Calculated properties

formula; case; functional; remark; result
adsorbate-free Ru (0001) facet; "surface Ru atom (bonded to H and 9 Ru; level with the adsorbate-free surface's top heavy atom; one of 6 alike) beside the adsorbed product of the step H2 → H* + H* (H2 dissociates at a bond to H), coverage 0.99 per nm²"; r2SCAN+rVV10; the product may have lower forms; "bond distance R(Ru–H) 1.89 Å; shortest Ru–Ru bond 2.59 Å; max. Ru-Ru bond distance 2.73 Å"
gas-phase reaction LiCp → Li + Cp; -; PBE0-D3(BJ); -; "r(Li-C), leaving ligand, reactant geometry 2.085 Å; total WMBO to the leaving ligand 0.26; QTAIM charge of the leaving ligand in the reactant -0.87 e; non-ZPE-corrected dissociation energy to fragments in their unrelaxed geometries 375 kJ/mol"
monoclinic (P21/c) Hf0.5Zr0.5O2 with Ba on 3.12% of the cation sites and compensating vacancies on 1.56% of the O sites; clamped to the polar phase's (001) plane at -2% biaxial strain, in its own lowest orientation, one quasi-random Zr16Hf15BaO63 cell; r2SCAN+rVV10; -; "average effective coordination number of O 3.3; average length of bonds to O 2.115 Å"
gas-phase dissociative electron attachment e⁻ + Zn(NEt2) → Zn + NEt2⁻; -; PBE0-D3(BJ)//ωB97X-D3(BJ); not checked against measurements; 0 K thermochemical limit for the reaction -0.16 eV
free-standing (001)-oriented anatase TiO2 film (I41/amd, 6 cation layers thick); 2×2 cell, with 6 HF taken up on each face per 57 Å² cell; r2SCAN+rVV10; "the same calculation in HSE06 missed its lab check; some molecules are loosely bound and turn easily; sensitive to the arrangement of H; the k-mesh can miss a band edge"; IP (bulk VBM, average of both sides) 7.87 eV
gas-phase reaction cyclo[CH2CH2CH2CH2CH2CH2CH2CH2] → cyclo[CH2CH2CH2CH2CH2CH2CHCH] + H2; -; rev-vdW-DF2//PBE0-D3(BJ); not checked against measurements; reaction enthalpy Δ_rH at T = 298 K 105.7 kJ/mol
the aqueous equilibrium [Sn(C3H4N2)(H2O)3]²⁺ ⇌ [Sn(C3H4N2)(OH)(H2O)]⁺ + H2O + H⁺; ligand, in any protonation state: imidazole; LC-ωPBE-D3(BJ)/SMD//B3LYP-D4 with no outer waters and a literature proton hydration energy; "the same calculation in ωB97M-V/SMD missed its lab check; the method's mean absolute error on like measurements is 4.1 log units"; negative base-10 logarithm of the acid dissociation constant at 25 °C 0.9
4H-SiC (P63mc) with In on 2.08% of the C sites (1.0×10²¹ cm⁻³); periodic array of neutral dopants, site beside 4 Si (hexagonal), at the undoped r2SCAN lattice, site symmetry 3m, no spin-orbit coupling; HSE06 on r2SCAN geometries; "not checked against measurements; another form is close in energy, and other methods may prefer it"; "In contribution to the conduction band minimum 3.5 %; minority-spin CBM minus majority-spin CBM 0.013 eV"